Simulation summary

formula, symmetry, system, functional, remark, result
GeMoRu, -, "(11-20)-cut slab, roughly 8 angstroms thick, using the ordered phase's crystallographic axes, outermost ruthenium atoms replaced by cobalt", DFT-PBEsol, -, vacuum work function 4.7 eV
Re2SeTe3, No. 2, "two-dimensional (2D) nanosheet, 2-layer-thick film", r²SCAN+D3(BJ), -, electron effective mass 1.21 m_0
Rb2CdZn2S4, C2/m, "neutral Cd vacancy, 36-atom cell, from the pure elements", DFT-HSE06, doubtful: it includes the strain energy of another functional's geometry, energy of formation 4.3 eV
Au2Cs3KP2, No. 6, -, DFT-HSE06, -, lattice parameter along the a axis 6.485 Å; b-axis length 6.664 Å; c lattice constant 6.712 Å; ρ 5.420 g cm⁻³; average distance from each atom to its closest neighbor 2.989 Å; mean interatomic distance between potassium and its 15 nearest neighbouring atoms 3.928 Å
B2CrMg2MnY4, No. 139, -, DFT-r2SCAN, -, ΔE_f -0.1 eV/atom
In4Ga3PAs6, P1, "neutral In-on-Ga antisite (site 1 of 3), 28-atom cell, from the pure elements", r²SCAN+D4, doubtful: it includes the strain energy of another functional's geometry, energy of formation 0.1 eV
Cu5Ni, No. 38, "neutral Cu vacancy defect (Vac_Cu) (site 1 of 5), 36 atoms/cell", HISS, -, DOS near E_F (about ±0.4 eV) 0.256 states/eV per atom
AlCo3Hf2(10-10) slab, No. 194, thickness t = 13.0 Å, SevenNet-l3i5 (machine-learned potential), -, E_surf 2.1 J m⁻²
Ti2ZrCoRh2, I4mm, -, optB86b-vdW, -, net magnetic moment μ 0.0 μ_B/atom
AgAl5, P-3m1, "Si substituting for Al (site 1 of 3), 1 in 20", MACE-MPA-0 (machine-learned potential), -, ΔE_sub 0.5 eV
C2ClCsN2Ni, No. 139, "neutral Cs vacancy defect (Vac_Cs), 28-atom supercell, referenced to the pure elements", DFT-PBEsol, -, energy of formation 3.9 eV
Cd4HgS2Se3, No. 1, "Te substitutional on S (Te_S) (next to 4 Cd), 1 out of 6", DFT-HSE06, -, computed max. energy gap near E_F 1.223 eV; computed HOMO-LUMO energy gap ΔE_HL 1.223 eV
AgCrTiS4, I212121, "Bi substituting for Ti, 1 in 4", DFT-r2SCAN, -, M_tot per cell 11.1 μB; largest local spin magnetic moment μ_spin 2.825 μB
MoRu6(100) slab, No. 12, thickness t = 8.4 Å, WC, doubtful: it includes the strain energy of another functional's geometry, E_surf 3.4 J m⁻²
AuCa4Pt(101) slab, No. 123, thickness t = 12.1 Å, DFT-r2SCAN, -, average distance from each atom to its closest neighbor 3.000 Å; slab thickness between the outermost nuclei 10.43 Å; min. internuclear distance 2.951 Å
Pt2Si, P-62m, "Al substituting for Pt (11-fold site), 5.56% Al", DFT-r2SCAN, -, DOS near E_F (about ±0.4 eV) 0.183 states/eV per atom
Pb3S2Se, Cm, "neutral Se vacancy (site 2 of 2), 36-atom cell, from the pure elements", DFT-PBEsol, doubtful, energy of formation 1.6 eV
LaPtPdIn, R3m, "Cd substituting for In, 1 in 8", DFT-r2SCAN, -, lattice parameter along the a axis 4.645 Å; c lattice constant 14.32 Å; mean distance between the dopant and its 6 nearest neighbours 2.776 Å; ΔV_atom/V_atom -0.209 %
Nb6RhNi, Pm-3, -, v2-sregTM, -, DOS near E_F (about ±0.4 eV) 0.972 states/eV per atom
Al3Ir, No. 62, -, DFT (LDA), -, DOS near E_F (about ±0.4 eV) 0.262 states/eV per atom
Cd2Hg2SSe3, P3m1, -, Stillinger-Weber (force field), -, volume per atom 27 Å3/atom
La2Co3Ir, R-3m, -, MACE-MPA-0 (machine-learned potential), -, ΔE_f -0.2 eV/atom
Cd18SSe6Te11, No. 157, -, B1WC, -, computed max. energy gap near E_F 1.114 eV; computed HOMO-LUMO energy gap ΔE_HL 1.114 eV
Nb7Pt, R-3m, -, DFT-HSE06, -, DOS near E_F (about ±0.4 eV) 0.592 states/eV per atom
Ga2In3Te5, No. 12, -, DFT-PBEsol, -, computed E_g 0.0 eV
GaNiZr4(101) slab, No. 124, thickness t = 8.2 Å, DFT-PBEsol, -, vacuum work function 3.7 eV
NbCo2Cu, Fm-3m, "Au substituting for Cu, 1 in 8", vdW-DF-cx, doubtful: it includes the strain energy of another functional's geometry, ΔE_sub 0.2 eV
Fe2Ga2S5, No. 164, "two-dimensional (2D) nanosheet, 2-layer-thick film", PBEsol+DMFT, not the ground state, computed E_g 0.6 eV
CsCu5Se3(100) slab, No. 51, thickness t = 14.9 Å, vdW-DF2, -, vacuum work function 4.5 eV
Y3Ru2Zn, P4/mmm, "(110) surface, 7.2 Å film", BEEF-vdW, -, DOS near E_F (about ±0.2 eV) 0.973 states/eV per atom
La4SbSe2Sn, No. 10, "neutral Sn on the Se site (Sn_Se) (site 2 of 2), 32-atom supercell, referenced to the pure elements", r²SCAN+D3(BJ), doubtful: it includes the strain energy of another functional's geometry, energy of formation 2.8 eV
AuBi4Pd(010) slab, No. 14, thickness t = 10.2 Å, DFT-PBEsol, -, vacuum work function 3.9 eV